Calculated properties

CaTa₂O₆ [P-3, no. 147] by HSE06, on the structure from r2SCAN, of the electrons alone, at long wavelengths → HSE06-calculated refractive-index anisotropy Δn 0.298, n (HSE06) 1.934
K2InGaSn4 [Cc], temperature: 600, bands: hse06, carriers: holes, doping: 19 by strained cells' stresses (r2SCAN) → longitudinal (P-wave) modulus fed into AMSET 72 GPa